CN$_3$NbW$_3$ (space group Pmm2) was studied in HSE06, where its DOS within ~0.2 eV of E$_F$ equals 0.331 states/eV per atom.
Within r2SCAN-L, zinc silicide (Zn$_3$Si) (space group Pmmm) (on the lattice of Cu3Si) is found to have a DOS within ~0.2 eV of E$_F$ of 0.259 states/eV per atom and an avg. Fermi velocity v$_F$ of 13.72 10⁵ m/s.